{"formula": "tetragonal CdCo2P2", "sg": "No. 139", "case": "-0.75% biaxial strain in the (100) plane", "xc": "r²SCAN", "calculated E_g [eV]": 0.00}
{"formula": "rhombohedral ordered Cd0.5Hg0.5Se0.25Te0.75", "sg": "No. 160", "xc": "Stillinger-Weber (force field)", "remark": "without LO-TO splitting", "maximum zone-center phonon frequency (no LO-TO splitting) [cm^-1]": 219}
{"formula": "rhombohedral KLu2NbO6", "sg": "No. 146", "xc": "MACE-MPA-0 (machine-learned potential)", "B_0 [GPa]": 118}
{"formula": "monoclinic Na2YBiTe3Se", "sg": "No. 6", "case": "-1% biaxial strain in the (010) plane", "xc": "optB86b-vdW", "calculated minimum vertical band gap [eV]": 1.590}
{"formula": "hexagonal La2ZnAgGe2", "sg": "No. 187", "xc": "r²SCAN", "crystal density [g/cc]": 6.915, "nearest-neighbor distance averaged over all atoms [angstrom]": 2.790, "unit cell dimension a [angstrom]": 4.409, "unit-cell edge length c [angstrom]": 8.507, "average nearest-neighbor distance at the 3-coordinate Zn site [angstrom]": 2.545}
{"formula": "Sr3TiSn2O9", "sg": "P-3m1", "xc": "LDA+U", "atomic volume [Å^3/atom]": 12.7}
{"formula": "cubic Sr6SnO8", "sg": "No. 225", "xc": "PBEsol", "electron effective mass m* [mₑ]": 0.38}
{"formula": "cubic ScRhNiCd", "sg": "No. 216", "xc": "PET-OMat-S (machine-learned potential)", "atomic volume [Å^3/atom]": 16.1}
{"formula": "half-Heusler YPdSb", "case": "-3.6% biaxial strain in the (001) plane", "xc": "HSE06", "calculated minimum vertical band gap [eV]": 1.197}
{"formula": "hexagonal ordered Ti2In0.5Al0.5", "sg": "No. 187", "xc": "PBEsol", "remark": "doubtful", "phonon-induced electrical resistivity parallel to the basal plane at room temperature [uOhm cm]": 198.2, "phonon contribution to the c-axis resistivity at room temperature [uOhm cm]": 106.6, "λ_e-ph": 1.106, "electronic mean free path at room temperature [nm]": 1.212}
{"formula": "trigonal HfNbV2N4", "sg": "No. 156", "xc": "SevenNet-l3i5 (machine-learned potential)", "remark": "doubtful: it relaxed to a cell whose proportions differ from the given one's by over 8%; without LO-TO splitting", "maximum zone-center phonon frequency (no LO-TO splitting) [cm^-1]": 974}
{"formula": "trigonal Zr2SnPtSe8", "sg": "No. 156", "xc": "r2SCAN+D3(BJ)", "formation energy from the elements [eV atom⁻¹]": -1.01}